We ran RPBE on rescaled r2SCAN geometries on the bound Ar–vacancy pair, with the vacancy on the Ti site, in Ti5Si3 (space group P63/mcm) (most stable of the nonequivalent Ti vacancy sites, Ar with 5 Ti and 3 Si neighbors) (remark: not checked against measurements; includes the vacancy's move to another kind of site) and found that its vacancy trapping energy of interstitial argon neglecting zero-point energy (positive when trapping is favorable) is 0.99 eV and its vacancy trap binding energy for the argon interstitial (attraction positive, r2SCAN ZPVE included) is 0.99 eV.